Calculated properties

r2SCAN meta-GGA gives C49 ZrSi₂ (face: (0 1 0)) a (010) surface energy (lowest-energy termination) of 1.62 J m⁻² and a Φ_(010) (most stable termination) of 4.40 eV.